DFT results

Task: estimate the r2SCAN+rVV10 result for ThRu3C(111) (Pm-3m).
Answer: WF 4.30 eV